When Ge substituting for Sn (site 1 of 3) in Ba2CuZn3Sn4 (C222) (1 in 12) is calculated with DFT-r2SCAN, the DOS within ~0.4 eV of EF is 0.318 states/eV per atom. We ran DFT-r2SCAN on ZnAl (P4/nmm) (remark: doubtful) and found that its DOS within ~0.4 eV of EF is 0.321 states/eV per atom. When tetragonal Ir3Zr2Mg (P4/mmm) is calculated with DFT (LDA), the DOS within ~0.4 eV of EF is 0.529 states/eV per atom. We ran DFT-PBEsol on orthorhombic IrMn2O4 (Cmmm) and found that its DOS within ~0.4 eV of EF is 0.283 states/eV per atom, its degree of spin polarisation around EF is 62.29 %, its highest zone-center phonon frequency of the computed cell is 533.7 cm^-1 and its maximum site-projected spin moment is 3.795 μB. We ran PBEsol+U on a Gd-on-Nb substitution in cubic NbO (niobium monoxide) (Pm-3m) (sublattice concentration 1/12) and found that its DOS within ~0.4 eV of EF is 0.355 states/eV per atom, its degree of spin polarisation around EF is -0.38 %, its net spin magnetic moment per cell is 7.091 μB and its maximum site-projected spin moment is 6.888 μB. When cubic InAu2Ca (Fm-3m) is calculated with HSE12, the DOS within ~0.4 eV of EF is 0.292 states/eV per atom. When neutral interstitial Ga in trigonal Ga3CoLa3Ge2 (P31m) (27 atoms per supercell) is calculated with DFT (LDA), the DOS within ~0.4 eV of EF is 0.523 states/eV per atom, the net spin magnetic moment per cell is 0.000 μB and the maximum site-projected spin moment is 0.000 μB. When monoclinic CdZnAg4Ge2Se6Te2 (Pm) is calculated with DFT (LDA), the DOS within ~0.4 eV of EF is 0.297 states/eV per atom. When a Mn-on-Al substitution in AlNb2C MAX phase (P63/mmc) (sublattice concentration 1/8) is calculated with DFT-PBEsol, the DOS within ~0.4 eV of EF is 0.427 states/eV per atom, the degree of spin polarisation around EF is -0.57 %, the net spin magnetic moment per cell is 3.247 μB and the maximum site-projected spin moment is 3.482 μB. When a neutral vacant Al site in tetragonal Al2Co9Nb (P4/mmm) (48 atoms per supercell) is calculated with DFT-PBEsol, the DOS within ~0.4 eV of EF is 1.284 states/eV per atom, the degree of spin polarisation around EF is -58.42 %, the net spin magnetic moment per cell is 39.38 μB and the maximum site-projected spin moment is 1.607 μB. When hexagonal Pd6YSb4 (P-6m2) is calculated with SCAN+rVV10, the DOS within ~0.4 eV of EF is 0.422 states/eV per atom. When Fe substituting for Ti in ZrTiSeTe3 (Pm) (12.5% Fe) is calculated with r2SCAN+rVV10, the DOS within ~0.4 eV of EF is 0.343 states/eV per atom, the degree of spin polarisation around EF is 0.43 %, the net spin magnetic moment per cell is 4.592 μB and the maximum site-projected spin moment is 3.619 μB. When Sc4ZrO (P-1) is calculated with DFT-r2SCAN, the DOS within ~0.4 eV of EF is 1.059 states/eV per atom. We ran TPSS on monoclinic In6P2As3Sb (P2/m) and found that its DOS within ~0.4 eV of EF is 0.467 states/eV per atom. We ran DFT (LDA) on rhombohedral NbBSe (R-3m) (remark: doubtful) and found that its DOS within ~0.4 eV of EF is 0.202 states/eV per atom. When 6R-TaS2 (R3m) is calculated with r2SCAN+rVV10 (remark: doubtful: a reported test of magnetic order or of stability may not show what is said of it), the DOS within ~0.4 eV of EF is 0.505 states/eV per atom. When tetragonal Al4ScY3 (P4/mmm) is calculated with OFR2, the DOS within ~0.4 eV of EF is 0.485 states/eV per atom. When a neutral Hf antisite on the Pd site in tetragonal PdMoTiHf (P4mm) (32 atoms per supercell) is calculated with DFT (LDA), the DOS within ~0.4 eV of EF is 0.767 states/eV per atom. We ran optPBE-vdW on a Pt-on-Ti substitution (site 1 of 2) in D024 Pd3Ti (sublattice concentration 1/12) and found that its DOS within ~0.4 eV of EF is 0.469 states/eV per atom. We ran DFT-PBEsol on a neutral vacant Pd site in triclinic Ga3PdSr3 (P-1) (28 atoms per supercell) and found that its DOS within ~0.4 eV of EF is 0.720 states/eV per atom. When a neutral C interstitial defect in trigonal Al3RhIr2Zr3 (P31m) (27 atoms per supercell) is calculated with v2-sregTM, the DOS within ~0.4 eV of EF is 0.546 states/eV per atom. When a neutral Mn antisite on the P site in tetragonal RhMnCaP2 (I-4m2) (25 atoms per supercell) is calculated with DFT-r2SCAN, the DOS within ~0.4 eV of EF is 0.481 states/eV per atom, the degree of spin polarisation around EF is 0.17 %, the net spin magnetic moment per cell is 20.94 μB and the maximum site-projected spin moment is 3.448 μB. When monoclinic Sn6Ge9Si (Cm) is calculated with DFT (LDA), the DOS within ~0.4 eV of EF is 0.108 states/eV per atom. When a Cu-on-Ni substitution in tetragonal Ni2CaBaSi2 (P4mm) (sublattice concentration 1/8) is calculated with SG4, the DOS within ~0.4 eV of EF is 0.693 states/eV per atom.